1. K$_2$SbAsS$_4$ (Pc), temperature: 600, bands: hse06, doping: 21: Boltzmann transport at a constant relaxation time (r2SCAN's bands fitted to HSE06's, with spin-orbit coupling) thermopower at 600 K for electron doping of 10²¹ cm⁻³ within the constant scattering time approximation -122 μV K⁻¹, inertial (conductivity) effective mass at 10²¹ electrons/cm³ and 600 K 1.12 m0, N$_v$*K* (n-type, n = 10²¹ cm⁻³, T = 600 K) 2.9, (S²σ)_max for electron doping (CRTA, τ = 10 fs, T = 600 K) 37.7 μW/(cm K²), maximum n-type power factor along the best axis at 600 K (τ = 10 fs) 52.0 μW/(cm K²), peak σS² along the most favorable axis relative to σS² along the least favorable axis at equal n-type doping (600 K) 2.8
2. HgCd2ZnSe4 (I-42m), temperature: 300: Boltzmann equation in r2SCAN+rVV10 κ$_l$,avg (300 K, phonon BTE, r2SCAN) 1.34 W m⁻¹ K⁻¹, lowest directional κ$_L$ at 300 K (r2SCAN, phonon BTE) 1.33 W m⁻¹ K⁻¹, max/min LTC anisotropy at 300 K (DFT-r2SCAN + BTE) 1.00, mean relative phonon linewidth at 300 K (dispersion-corrected r2SCAN) 3.6 %, r2SCAN BTE coherent share of κ$_{lat}$ at 300 K 8.11 %